Simulation summary

| formula | space group | case | method | incompressibility [GPa] |
|---|---|---|---|---|
| Re6BeB2 | No. 70 | - | r2SCAN meta-GGA | 379 |
| Au3SbS3 | No. 161 | - | r2SCAN meta-GGA | 32 |
| Hf2Zr2Cu | No. 139 | without spin polarization | DFT (PBE) | 101 |
| Fe3Ni3Si2 | R3m | - | r2SCAN meta-GGA | 209 |
| CsBeVO4 | No. 173 | - | r2SCAN+rVV10 | 51 |
| V6WRe | No. 123 | - | r2SCAN meta-GGA | 237 |
| Li4BrCl3 | No. 221 | - | r2SCAN meta-GGA | 33 |
| EuPt5 | No. 191 | - | r2SCAN meta-GGA | 187 |